Simulation summary

Q: What does r²SCAN+rVV10 give for a (001) slab in vacuum with 6 cation layers cleaved from bulk α-PbO2-type TiO2 (space group Pbcn) (indexed on a 4.5 × 5.5 × 4.9 Å cell, 2×1 cell, with 2 HF taken up on each face per 50 Å² cell) (remark: not checked against measurements)?
A: The ⟨d_M–OH⟩ for surface μ_2-OH is 2.01 Å and the mean Bader charge of surface μ_2-OH is -0.60 e.

Task: estimate the ωB97X-D3(BJ) result for gaseous BMe2(SiMe3)⁻ (doublet, anion of: dimethyl(trimethylsilyl)borane) (remark: more diffuse functions might bind the anion more; the ion is at best metastable).
Answer: vibrational zero-point energy 5.055 eV

Task: estimate the DFT (r2SCAN) result for silver diffusion via vacancies in Pd2Si [#189] (on Pd's site, paired with a vacancy of Pd, rich limits set by the pure elements or spontaneous vacancies, ignoring other compounds) (remark: this method missed its lab check; diffusion in real samples may be far faster).
Answer: E_a for diffusion, equilibrium c_v, Pd-rich 2.78 eV and E_a for diffusion, equilibrium c_v, Si-rich 1.74 eV

Task: estimate the r²SCAN+rVV10 result for the reaction Si-O + H2 → Si-H + H-O of one molecule with one Si-O bond in amorphous MgSiO3 network (at one 1.62 Å bond picked for a low product, with the attacked Si bonded to 4 O, and the leaving O to 1 Si and 2 Mg at angles of 91° and 170° to the bond, in the product) (remark: a learned potential made the glass; other bonds change too).
Answer: Si–O distance for the scissile bond (attacked to departing atom) 3.18 Å, separation between the Si under attack and the incoming molecule's attacking H 1.49 Å, d(H_attacking–H_transferred) 2.58 Å and leaving O–transferred H separation 0.97 Å

Task: estimate the HSE06 on r²SCAN geometries result for an O atom (bonded to 1 Ga and 3 Zn; 3.88 Å from the defect) at interstitial H (charge +1; as a hydroxyl; nearest metals Zn at 2.4 Å, Zn at 2.4 Å, Zn at 2.4 Å, Ga at 2.6 Å and Zn at 2.8 Å) in amorphous oxide of Ga and Zn in the atomic ratio 1:2 (remark: such values missed their lab check; a learned potential made the glass; includes a lasting rearrangement of the glass).
Answer: ¹⁷O NMR quadrupolar coupling parameter C_Q -3.71 MHz

Task: estimate the PBEsol ΔSCF on r²SCAN geometries result for a niobium substitutional on zirconium paired with a zirconium monovacancy in m-ZrO2 (charge -3, atom: O with 2 Zr at 1.93 to 2.02 Å, 2.1 Å from the defect) (remark: such values missed their lab check).
Answer: O 1s binding energy shift with respect to the corresponding site in the pristine bulk -1.30 eV and O 1s BE shift referenced to the mean over O sites in the pristine host -1.53 eV

Q: What does PBE0-D3(BJ)//ωB97X-D3(BJ) give for the gas-phase ion-pair formation e⁻ + Pt(CO)3(CNMe) → Pt(CO)2(CNMe)⁻ + CO⁺ + e⁻ (CNMe: methyl isocyanide) (remark: not checked against measurements)?
A: The E_th (thermochemical, 0 K) is 13.80 eV.

Q: What does r²SCAN+rVV10 with HSE06 band edges give for a cadmium substitutional on indium in InSb (in the growth that favours it most, with chemical potentials relative to the elements of -0.16 eV for Cd and -0.41 eV for In) (remark: an unsure finite-size correction; not checked against measurements)?
A: The energy of formation for net charge -1 with the electron chemical potential at the VBM is 0.58 eV and the formation energy ΔE_f with the Fermi level at the center of the bandgap is 0.40 eV.

Q: What does HSE06 on r²SCAN+rVV10 geometries give for GaN in the flat-layer P6_3/mmc-type hexagonal structure (planarity imposed), with Sr on 4.17% and Hf on 4.17% of cation sites (stress-free, one quasi-random Ga44Sr2Hf2N48 cell) (remark: not checked against measurements)?
A: The highest occupied level relative to that of the wurtzite phase, aligned at the anions is 0.32 eV and the conduction band minimum relative to that of the wurtzite phase, anion-aligned is -0.05 eV.

Q: What does LAK on r²SCAN geometries give for an In atom (neighbours O at 2.18, 2.18, 2.19, 2.19, 2.21 and 2.27 Å; nearest metal Zn at 3.11 Å; 6.16 Å from the defect) at an O vacancy holding one H (charge 0; as H on metal; the missing O was bonded to 1 In and 3 Zn; nearest metals Zn at 1.9 Å, Zn at 2.2 Å, Zn at 2.2 Å, In at 2.7 Å and Zn at 3.1 Å) in amorphous oxide of In and Zn in the atomic ratio 1:5 (remark: not checked against measurements; a learned potential made the glass; it may ionize in a larger cell; the isotropic part lacks core polarization; this form is never the stable one in HSE06)?
A: The ¹¹⁵In Fermi contact hyperfine coupling is 56.8 MHz, the smallest-magnitude principal value of the ¹¹⁵In hyperfine tensor is 55.2 MHz, the principal value of A(¹¹⁵In) with the second-largest magnitude is 55.4 MHz and the ¹¹⁵In hyperfine coupling tensor principal component (largest in magnitude) is 59.6 MHz.

Task: estimate the HSE06 on r²SCAN geometries result for an In atom (neighbours O at 2.13, 2.17, 2.20, 2.34 and 2.42 Å; H at 1.80 Å; nearest metal In at 3.23 Å; 1.8 Å from the defect) at an O vacancy holding two H (charge 0; as two H on metals; the missing O was bonded to 3 In; nearest metals In at 2.0 Å, In at 2.3 Å, In at 2.5 Å, Zn at 2.9 Å and In at 3.4 Å) in amorphous oxide of In and Zn in the atomic ratio 5:1 (remark: such values missed their lab check, which had only other elements; a learned potential made the glass).
Answer: ¹¹⁵In NMR quadrupolar coupling parameter C_Q 350 MHz and quadrupole asymmetry parameter η 0.48

Q: What does rev-vdW-DF2//r²SCAN+rVV10 give for the etch step Cl(g) → Cl (on its neighbour Si), with none of the surface's bonds parted (the first reaction of Cl• near the C-Si back bond of (*Si)2(*SiCl)CCl; C in place of the reacting Si atom) on Si(100)(2×1)-Cl, one Cl atop each dimer atom (1.18 nm² cell) (remark: not checked against measurements; without the halogen atom's spin-orbit coupling)?
A: The initial-state adsorption energy E_ads (negative values indicate binding) is -0.48 eV.

Q: What does DFT (r2SCAN) give for S migration along the Σ5 (210)[001] symmetric tilt grain boundary in fcc Rh (remark: this method missed its lab check)?
A: The total activation energy for diffusion along [001] is 1.10 eV, the total activation energy for diffusion along [1-20] is 1.48 eV, the activation energy in the easiest direction minus the bulk value is -1.07 eV and the ΔQ + E_seg for the direction of lowest activation energy, with ΔQ = Q_gb − Q_bulk is -2.87 eV.

Q: What does hybrid DFT (HSE06) give for an O vacancy with added H and F near the interface of orthorhombic Hf0.5Zr0.5O2(100) on amorphous SiO2 (0.7 Å into the orthorhombic Hf0.5Zr0.5O2 from interface 1) (remark: one site in one model)?
A: The net spin moment, q = +1 is 1 Bohr magnetons and the highest Hirshfeld atomic spin density, on Zr, q = +1 is 0.61 Bohr magnetons.

Q: What does optB86b-vdW on r²SCAN geometries give for silicon in an interstitial position in TaTiN2 [#141] (an ordered alloy) (remark: not checked against measurements; it pushes an atom of N off its site)?
A: The heat of solution of Si from bulk silicon is 8.26 eV.

Task: estimate the transition-state theory with Eckart tunneling on r²SCAN-D4//ωB97X-D3(BJ) result for the gas-phase protolysis Nb((CH3)3CN)(N(CH3)2)3 + (CH3)3CNH2 → Nb((CH3)3CNH)((CH3)3CN)(N(CH3)2)2 + HN(CH3)2 (remark: the same calculation in ωB97M-V missed its lab check on rates).
Answer: common logarithm of the high-pressure limiting rate coefficient in cm³ molecule⁻¹ s⁻¹ at 100 °C -17.9, common logarithm of the high-pressure limiting rate coefficient in cm³ molecule⁻¹ s⁻¹ at 200 °C -17.6, common logarithm of the high-pressure limiting rate coefficient in cm³ molecule⁻¹ s⁻¹ at 300 °C -17.4 and common logarithm of the high-pressure limiting rate coefficient in cm³ molecule⁻¹ s⁻¹ at 400 °C -17.2

Q: What does r²SCAN ΔSCF give for a silver substitutional on cadmium paired with a phosphorus substitutional on tellurium in CdTe (charge +2, atom: P with 1 Ag at 2.33 Å and 2 Te at 2.58 Å, part of the defect) (remark: such values missed their lab check, which had only other elements)?
A: The P 2p BE shift referenced to the phosphorus-on-tellurium defect with charge -1 is 2.24 eV, the initial-state contribution to the P 2p core-level shift relative to substitutional P on the Te site in charge state -1 is 2.12 eV and the core-hole screening contribution to the P 2p binding-energy shift with respect to substitutional P_Te with charge -1 is 0.12 eV.

Q: What does optB88-vdW//rev-vdW-DF2 give for the reaction MoF2* + H* → MoF* + HF* on Mo/Si-terminated tetragonal MoSi2(110) (remark: this method puts whole depositions too far uphill)?
A: The reaction energy for separately adsorbed reactants and products is 1.29 eV.

Task: estimate the B3LYP-D4/C-PCM result for the first transition state in the aqueous cleavage of the Si-O bond of Si(OH)3-OH by HF (4 further explicit waters, etchant at 1 mol/L, associative path; at this point: Si-F forms).
Answer: silicon–oxygen separation along the bond to the leaving group 1.661 Å, modulus of the imaginary frequency ω_i 181 1/cm, Si-F distance (forming bond) 2.262 Å and angle between the forming bond and the leaving-group bond 176 °

Task: estimate the hybrid DFT (HSE06) result for hydrogen interstitial close to the amorphous HfO2/amorphous Al2O3 interface (2.7 Å into the amorphous HfO2 from interface 1, bonded to 1 O at charge +1, bonded to 2 Hf at charge -1) (remark: one site in one model; its depth differs with its charge).
Answer: net spin moment, q = +1 0.00 Bohr magnetons, shortest interatomic distance from the H atom to a bonded neighbour, O, charge state +1 0.973 Å and intrinsic atomic orbital (IAO) partial charge of H in charge state +1 0.38 e

Task: estimate the r²SCAN+rVV10 result for an O atom (bonded to H and P; donating an H bond to O) of intact adsorbed BuPO3H2 on amorphous Al2O3 with 7.2 OH per nm² (coverage 0.45 per nm²) (remark: one small patch, and a learned potential made the glass; the surface is metastable, as it has a lower form).
Answer: bonded O–H distance 1.08 Å, bonded O–P distance 1.53 Å, d(H···O) of the donated H-bond 1.42 Å and Δz above the uppermost heavy atom of the adsorbate-free surface 1.4 Å

Task: estimate the PBEsol ΔSCF on r²SCAN+rVV10 geometries result for an F atom (in F5Mo; bonded to Mo, and to 2 La of the surface; F-Mo 1.93 Å, F-surface La 2.84 to 2.87 Å; one of 2 alike) of reacted MoF6 (split into F5MoO (with O from the slab, on La) and F (on La)) on pristine hexagonal La2O3(0001) (coverage 0.83 per nm²) (remark: not checked against measurements; other products may be lower; a little less sure, as it converged slowly).
Answer: E_B(F 1s) − E_B(F 1s, F bonded to Mo in MoF6 gas) -2.33 eV

Task: estimate the ωB97M-V//r²SCAN+rVV10 result for the reaction Pb* + 2 F* + SiBr4(g) → Pb vacancy + PbFBr(g) + SiFBr3(g) at a top Pb atom (originally bonded to 7 F) on (111) crystal plane of beta-phase PbF2, as a surface (1.35 nm² cell) (remark: r2SCAN+rVV10 missed its lab check on which materials etch; may include a rearrangement of the surface; the vacancy's form may be peculiar to r2SCAN+rVV10).
Answer: ΔE_rxn per atom removed (overall reaction) 1.79 eV

Q: What does RPBE//rev-vdW-DF2 give for *SiHF2 → *SiF2 + *H on the Si/Ti-terminated Ti5Si3(0001) facet (remark: not checked against measurements; the program warned about an electronic state)?
A: The reaction energy for separately adsorbed reactants and products is -0.59 eV.